DFT results

BN (space group F-43m), interstitial W, neutral
functional: HSE
remark: from a small supercell, whose images affect the defect strongly
minimum principal value of the onsite force-constant tensor Φ_ii of the tungsten atom: 72.5 eV/Å²
middle eigenvalue of the on-site force-constant matrix of W: 76.5 eV/Å²
on-site IFC of W (stiffest axis): 85.9 eV/Å²

the aqueous cleavage of the Si-N bond of Si(NH2)3-N(SiH3)2 (a cluster model of silicon nitride) by water (helped by H2SO4), 3 further explicit waters, etchant at 1 mol/L, its parts already together, associative path
functional: PBE0-D3(BJ)/SMD//B3LYP-D4
remark: this method missed its lab check
Int3 adduct free energy vs. free reactants (25 °C): -48.6 kJ mol⁻¹

rhodium monosilicide (RhSi) (space group P2₁3), B20 structure, tension along [100], transverse stresses relaxed
functional: RPBE
remark: not checked against measurements
critical engineering strain ε_c at peak tensile stress: 5.0 %

α-cristobalite SiO₂(101) surface with a single-silanol density of 4.9 nm⁻², reaction O-Zr(C5H5)(NMe2)2* + O3 → O-Zr(C5H5)(NMe2)(NMeCH2-OOOH)* (oxidant's insertion; following O-H* + ZrCp(NMe2)3 → O-Zr(C5H5)(NMe2)2* + HNMe2; the grafted Zr is bonded to one O of the surface), cell cross-section 1.63 nm² parallel to the surface
functional: RPBE//r2SCAN+rVV10
remark: not checked against measurements; a higher saddle may lie on the way; a lower path may exist; an electron probably moves on adsorption; one determinant describes ozone poorly; the surface has already gained unpaired spins
activation barrier from the adsorbed state: -0.12 eV
E_a,overall (largest energy increase from any state to a later one): 0.00 eV

exchange reaction Co(CH₂CHCH₂)(CO)₃(g) + SiH₂I₂(g) → CoI(CO)₃(g) + SiH₂ICH₂CHCH₂(g)
functional: transition-state theory with Eckart tunneling on ωB97M-V//ωB97X-D3(BJ)
remark: not checked against measurements; needs a change of spin, so may be far slower; another path, which needs no crossing of spins, may set the rate
triplet-channel log₁₀[k_∞(100 °C)/(cm³ molecule⁻¹ s⁻¹)]: -28.6
triplet-channel log₁₀[k_∞(200 °C)/(cm³ molecule⁻¹ s⁻¹)]: -25.5
triplet-channel log₁₀[k_∞(300 °C)/(cm³ molecule⁻¹ s⁻¹)]: -23.5
triplet-channel log₁₀[k_∞(400 °C)/(cm³ molecule⁻¹ s⁻¹)]: -22.0

amorphous GaZnO_x (Ga/Zn = 2/1), O atom (bonded to 3 Ga; 2.48 Å from the defect) at an O vacancy (charge 0; the missing O was bonded to 3 Ga; nearest metals Ga at 1.4 Å, Ga at 2.2 Å, Ga at 2.8 Å, Zn at 3.3 Å and Ga at 3.3 Å)
functional: LAK on r2SCAN geometries
remark: such values missed their lab check; a learned potential made the glass
oxygen-17 quadrupolar coupling C_Q: 5.90 MHz

bare β-Mo2N(001), ordered monolayer of the thiol C8H18S (R-SH → RS* + ½ H2, R = octyl), 5.54 molecules per nm², 1 per cell
functional: optB88-vdW on rev-vdW-DF2 geometries
remark: not checked against measurements; r2SCAN+rVV10's magnetism here may be an artefact; the uncoated surface has a lower, rebuilt form
reaction energy per molecule relative to the uncoated surface and gas-phase molecules (negative = favorable): -2.82 eV

amorphous multicomponent oxide with In, Ga and Zn cations in a mole ratio of 10:1:1, In atom (neighbours O at 2.10, 2.15, 2.20, 2.25 and 2.63 Å; H at 1.98 Å; nearest metal Zn at 3.07 Å; 1.98 Å from the defect) at an O vacancy holding one H (charge 0; as H on metal; the missing O was bonded to 4 In; nearest metals In at 1.9 Å, In at 2.0 Å, In at 2.5 Å, In at 2.9 Å and In at 4.1 Å)
functional: r²SCAN
remark: a learned potential made the glass; it may ionize in a larger cell; this form is never the stable one in HSE06
integrated s spin density within the atom's PAW sphere: 0.020 electrons
p component of the local spin magnetization in the PAW sphere: 0.017 electrons
on-site d spin population (PAW sphere): 0.011 electrons